r2SCAN ΔSCF on r2SCAN+rVV10 geometries gives a surface O atom (bonded to H and Si, and to Hf of the adsorbate; donating an H bond to O; 0.4 Å below the adsorbate-free surface's top heavy atom; one of 2 alike) beside intact adsorbed HfI4 on non-crystalline SiO2 carrying 4.1 OH per nm² of surface (coverage 0.69 per nm²) (remark: its lab check passed, but had no case like this; one small patch, and a learned potential made the glass; the surface is metastable, as it has a lower form) a binding energy E_b of the oxygen 1s level with respect to the vacuum level of the surface without adsorbates (calibrated to one measured line) of 538.57 eV, an O 1s CLS relative to the substrate component of 0.37 eV, an O 1s XPS shift due to initial-state effects, measured from the substrate's own peak of 0.56 eV and a final-state contribution to the O 1s core-level shift relative to the substrate peak of -0.19 eV.